Sc2InS [P63/mmc] by linear response in r2SCAN → electron-phonon coupling λ 0.34
IO₅Sm [C2/c] by HSE06 (remark: 4f levels left out) → calculated least direct gap 3.45 eV, calculated band gap with spin-orbit coupling 3.27 eV
hcp Ag [P63/mmc] by r²SCAN → product of λ and the phonons' mean square energy 27.1 meV², logarithmic mean energy of the phonons that couple in r2SCAN, with any correction for spin-orbit coupling 11.9 meV
Li₃Pd₄ [I4/mmm] by r2SCAN+rVV10 → net magnetic moment 0.0 μB/atom
MnP-type ZrTe [Pnma] by the Boltzmann equation for a metal (on r2SCAN's electron-phonon coupling, with PBEsol's spin-orbit correction) → mean free path of electrons at 300 K in r2SCAN, with any correction for spin-orbit coupling 5.6 nm, phonon-limited resistivity at 300 K in r2SCAN, with any correction for spin-orbit coupling 85.60 μΩ cm, resistivity at 300 K of a square wire 8 nm wide in r2SCAN, with any correction for spin-orbit coupling 105.6 μΩ cm, Drude lifetime of the electrons at 300 K 15.0 fs, ratio of the highest to the lowest resistivity by direction in r2SCAN, with any correction for spin-orbit coupling 1.57, phonon-limited resistivity at 300 K along the best direction in r2SCAN, with any correction for spin-orbit coupling 73.90 μΩ cm
MgAl2SiN4 [I-42m] by r²SCAN → volume 10 Å³/atom
Y3Pd [Pnma] by r²SCAN → net magnetic moment 0.2 μB/atom
fluorite-type CoSi₂ [Fm3̄m], (331) surface, ISPIN = 1 by r²SCAN → work function 5.0 eV; vs experimental value: CoSi2 (Fm-3m): work function = 4.4 eV (approximate mid-value of reported values)
ClMoO₄Sm [C2/m] by r²SCAN → lattice thermal conductivity in its best direction at 300 K by the Boltzmann equation in r2SCAN 2.10 W/(m K)
SrPrCuSe3 [Pnma], (012) surface by r2SCAN+rVV10 → surface energy 0.7 J/m2
BaCaSn₂ [Cmcm], (130) surface by r²SCAN → surface energy 0.6 J/m2
C₃OTi₄ [R3̄m] by r²SCAN → shear modulus 163 GPa, Young's modulus 400 GPa
BiSc₃Se₂ [C2/c] by r2SCAN with the coupling to phonons → Sommerfeld coefficient γ in r2SCAN 12.72 mJ/(mol K²)
α-BiLi, (201) surface by r2SCAN+rVV10 → work function 3.5 eV
Ge₂LaPt₂Sc [P3̄m1] by r²SCAN → formation energy -1.2 eV/atom
ScNb3O9 [P21/m] by r²SCAN → lattice thermal conductivity in its best direction at 300 K by the Boltzmann equation in r2SCAN 4.37 W/(m K)
Al₉BO₁₈SrZr [P6₃] by r²SCAN → net magnetic moment 0.0 μB/atom
AlGe₇Zr₄ [I4̄m2] by r²SCAN → formation energy -0.6 eV/atom
HgO₆Rb₂Te₂ [C2/m] by HSE06 → calculated least direct gap 4.43 eV, calculated band gap with spin-orbit coupling 4.22 eV, density 5.36 g/cm³, energy above competing phases 51 meV/atom
Al₃AuHf₂ [R3̄m], (112̄0) surface by r2SCAN+rVV10 → surface energy 2.1 J/m2
Ca(N3)2 [Fddd] by HSE06 → lattice thermal conductivity in its best direction at 300 K by the Boltzmann equation in HSE06 2.50 W/(m K)
Lu₂MoO₆ [C2/c] by r2SCANh → formation energy -3.2 eV/atom
NiTaO4 [I41md] by Boltzmann equation in r2SCAN+U → share of the lattice thermal conductivity that is tunnelling between modes at 300 K by the Boltzmann equation in r2SCAN+U 4.71 %, mean width of the phonons, as a share of their frequency, at 300 K by the Boltzmann equation in r2SCAN+U 1.77 %
Al₃InN₄ [Cm] by r²SCAN → density 4.50 g/cm³, energy above competing phases 85 meV/atom, cohesive energy 5.20 eV/atom